Calculated properties

DFT (LDA) predicts that InScN2 (Pmmn) has an isotropic aggregate V_S of 4.239 km/s and a θ_D from the mean sound velocity of 619.4 K.